{"formula": "Nb4Ta2AsP5", "sg": "Cm", "xc": "HSE03", "theoretical electronic gap between occupied and empty levels [eV]": 0.081}
{"formula": "intermetallic Mn2CoAl", "sg": "F-43m", "xc": "r2SCAN", "theoretical electronic gap between occupied and empty levels [eV]": 0.000}
{"formula": "NiPS3", "case": "neutral missing P atom in a sheet, 30-atom cell", "xc": "LDA", "remark": "doubtful", "theoretical electronic gap between occupied and empty levels [eV]": 0.000}
{"formula": "Hg4SeS3", "sg": "P-43m", "xc": "PBEsol", "theoretical electronic gap between occupied and empty levels [eV]": 0.000}